When ordered In₀.₈₇₅Al₀.₁₂₅P in F4̄3m, No. 216 is calculated with r2SCAN+rVV10, the bulk elastic modulus is 73 GPa.